| crystal | space group | system | theory | remark | result |
|---|---|---|---|---|---|
| tetragonal AlNi2O4 | I41/amd | neutral interstitial boron (B_i), 28-atom supercell | HISS | - | net magnetic moment of the simulation cell (spin only) 15 μ_B; largest atomic spin magnetic moment 1.731 μ_B |
| tetragonal MoW2Ta | P4/mmm | niobium dopant on a tantalum site (NbTa), on 1 of 8 sublattice sites | r²SCAN | - | lattice constant a 3.189 Å; lattice constant c 6.401 Å; ⟨d_NN⟩ (dopant site, 8-fold coordination) 2.785 Å; lattice volume change on a per-atom basis 0.016 % |
| monoclinic ordered PtS0.5Se1.5 | Pm | 2D sheet, 1-layer | r²SCAN+rVV10 | - | calculated direct band gap 1.649 eV |
| YTi2Al4 | I4/mmm | (100) surface, 6.8 Å film | PBEsol+DMFT | - | calculated bandgap 0.00 eV |
| hexagonal ZnTi4GeC2 | P-6m2 | (11-20)-oriented surface, film 7.6 angstroms in thickness | HSE | - | near-Fermi-level density of states (DOS, window half-width ≈ 0.2 eV) 0.426 states/eV per atom |
| CrTiHfN3 | P3m1 | neutral Hf vacancy, 24-atom cell | vdW-DF2 | not the ground state | near-Fermi-level density of states (DOS, window half-width ≈ 0.4 eV) 0.308 states/eV per atom; spin polarisation of the electronic states near the Fermi level -9.22 %; largest atomic spin magnetic moment 2.549 μ_B |
| orthorhombic ordered CdS0.6Te0.4 | Imm2 | (100)-oriented surface, film 6.5 angstroms in thickness | LDA | doubtful: it includes the strain energy of another functional's geometry | γ_surf 0.44 J/m^2 |
| tetragonal PtLaGe3 | I4mm | hafnium dopant on a lanthanum site (HfLa), on 1 of 5 sublattice sites | r²SCAN | - | near-Fermi-level density of states (DOS, window half-width ≈ 0.4 eV) 0.286 states/eV per atom |
| hexagonal InAg2Ca | P63/mmc | (10-10)-oriented surface, film 12.3 angstroms in thickness | HSE | - | work function 3.28 eV |
| rhombohedral TlSr2SbO6 | R-3 | aluminum dopant on a thallium site (AlTl), on 1 of 4 sublattice sites | r²SCAN | - | lattice constant a 5.765 Å; lattice constant c 13.99 Å; ⟨d_NN⟩ (dopant site, 6-fold coordination) 1.998 Å; lattice volume change on a per-atom basis -4.404 % |
| monoclinic Y2CaSe4 | P2/m | tellurium dopant on a selenium site (TeSe) (5-fold site), on 1 of 16 sublattice sites | GGA-PBEsol | - | substitutional energy 0.92 eV |
| Heusler FeCo2Ge | Fm-3m | Mo substituting for Co, 1 in 16 | GGA-PBEsol | - | near-Fermi-level density of states (DOS, window half-width ≈ 0.4 eV) 1.071 states/eV per atom; spin polarisation of the electronic states near the Fermi level -57.15 %; net magnetic moment of the simulation cell (spin only) 41.29 μ_B; largest atomic spin magnetic moment 2.844 μ_B |
| orthorhombic ZnCd4Se2Te3 | Imm2 | - | MACE-MPA-0 (machine-learned potential) | - | cell volume per atom 32.6 Å³ per atom |
| Al2YbGe2 | - | slab cut parallel to the (0001) plane, about 14 Å thick, with gallium in place of the outermost aluminum | rMS-RPBEl | doubtful | work function 4.49 eV |
| Pd5ZnP | P4/mmm | As substituting for P, 1 in 4 | GGA-PBEsol | - | near-Fermi-level density of states (DOS, window half-width ≈ 0.4 eV) 0.486 states/eV per atom |
| tetragonal Ru3Ta2La | P4/mmm | - | GGA-PBEsol | - | compression modulus 177 GPa |